zinc-blende AlP (F-43m); PET-OMat-S (machine-learned potential); V/N 20.9 Å3/atom
W2MoReS8 (Pmm2); PBE+D3(BJ); average DOS within approximately ±0.4 eV of the Fermi level 0.231 states/eV per atom
Al5Ga3P7Sb (Cm); SevenNet-0 (machine-learned potential); compression modulus 76 GPa
ordered ZnS0.5Se0.5 (P3m1), (11-20)-oriented surface, 5.9 Å film; PBEsol+D3(BJ) (remark: doubtful: it includes the strain energy of another functional's geometry); surface energy γ 0.76 J/m2